Within r2SCAN shifted to the HSE06 gap, Sc6CrO12 [R-3] is found to have a calculated onset above band gap of 0.06 eV, an onset of direct absorption at 10 per μm of 2.06 eV, a direct absorption at 589 nm of 14 per μm and an efficiency of an ideal solar cell 0.5 μm thick by direct absorption of 22.3 %.